[r2SCAN ΔSCF] a-InGaZnO₄ obtained at a quenching rate of 3 K ps⁻¹, In atom (with a share of the trapped electrons; neighbours O at 2.18, 2.24, 2.40, 2.44 and 2.44 Å; nearest metal Ga at 2.64 Å; 4.46 Å from the defect) at interstitial H (charge -1; as a hydroxyl; nearest metals Ga at 2.4 Å, Zn at 2.6 Å, Ga at 2.6 Å, In at 2.7 Å and In at 2.9 Å) (remark: not checked against measurements; a learned potential made the glass; metals trap two of the electrons, and in HSE06 such forms are almost never as stable as charge +1; includes a lasting rearrangement of the glass; without the cell's charged background, about 0.2 eV higher per unit of positive charge): XPS chemical shift ΔEb of the In 3d level relative to its mean in the defect-free film = -0.05 eV
[LAK ΔSCF on r2SCAN geometries] amorphous mixed oxide of indium, gallium and zinc in the atomic proportions 3:1:1, In atom (with a share of the trapped electrons; neighbours O at 2.19, 2.20, 2.23 and 2.24 Å; nearest metal In at 2.99 Å; 1.92 Å from the defect) at an O vacancy holding one H (charge -1; as H on metal; the missing O was bonded to 3 In; nearest metals In at 1.8 Å, In at 1.9 Å, In at 2.1 Å, Ga at 3.5 Å and In at 3.7 Å) (remark: not checked against measurements; a learned potential made the glass; it may ionize in a larger cell; metals trap two of the electrons, and in HSE06 such forms are almost never as stable as charge +1; without the cell's charged background, about 0.2 eV higher per unit of positive charge): XPS chemical shift ΔEb of the In 3d level relative to its mean in the defect-free film = -0.48 eV
[LAK ΔSCF on r2SCAN geometries] amorphous oxide of In and Ga in the atomic ratio 2:1, In atom (neighbours O at 2.02, 2.09, 2.10, 2.19 and 2.29 Å; nearest metal In at 3.22 Å; 2.44 Å from the defect) at an O vacancy (charge +2; the missing O was bonded to 1 In and 2 Ga; nearest metals Ga at 2.1 Å, In at 2.4 Å, Ga at 2.6 Å, In at 3.3 Å and In at 3.3 Å) (remark: not checked against measurements; a learned potential made the glass; without the cell's charged background, about 0.2 eV higher per unit of positive charge): XPS chemical shift ΔEb of the In 3d level relative to its mean in the defect-free film = 0.08 eV
[LAK ΔSCF on r2SCAN geometries] amorphous In2O3, In atom (with a share of the trapped electrons; neighbours O at 2.12, 2.12, 2.14 and 2.20 Å; nearest metal In at 3.04 Å; 2.75 Å from the defect) at interstitial H (charge -1; as a hydroxyl; nearest metals In at 2.6 Å, In at 2.7 Å, In at 2.8 Å, In at 2.9 Å and In at 2.9 Å) (remark: not checked against measurements; a learned potential made the glass; it may ionize in a larger cell; metals trap two of the electrons, and in HSE06 such forms are almost never as stable as charge +1; includes a lasting rearrangement of the glass; without the cell's charged background, about 0.2 eV higher per unit of positive charge): XPS chemical shift ΔEb of the In 3d level relative to its mean in the defect-free film = -0.46 eV
[r2SCAN ΔSCF] amorphous mixed oxide of indium, gallium and zinc in the atomic proportions 2:1:1, In atom (with a share of the trapped electrons; neighbours O at 2.14, 2.20, 2.26, 2.26 and 2.40 Å; nearest metal Zn at 2.85 Å; 2.25 Å from the defect) at an O vacancy (charge 0; the missing O was bonded to 2 In, 1 Ga and 1 Zn; nearest metals Zn at 1.4 Å, In at 2.3 Å, In at 2.4 Å, Ga at 2.4 Å and Zn at 3.5 Å) (remark: not checked against measurements; a learned potential made the glass; it may ionize in a larger cell): XPS chemical shift ΔEb of the In 3d level relative to its mean in the defect-free film = -0.88 eV
[LAK ΔSCF on r2SCAN geometries] amorphous In-Ga-Zn oxide (In:Ga:Zn = 10:1:1), In atom (with a share of the trapped electrons; neighbours O at 2.08, 2.09, 2.18 and 2.25 Å; nearest metal In at 3.03 Å; 5.25 Å from the defect) at interstitial H (charge -1; as a hydroxyl; nearest metals In at 2.6 Å, In at 2.6 Å, In at 2.8 Å, In at 2.9 Å and In at 3.0 Å) (remark: not checked against measurements; a learned potential made the glass; it may ionize in a larger cell; metals trap two of the electrons, and in HSE06 such forms are almost never as stable as charge +1; includes a lasting rearrangement of the glass; without the cell's charged background, about 0.2 eV higher per unit of positive charge): XPS chemical shift ΔEb of the In 3d level relative to its mean in the defect-free film = -0.17 eV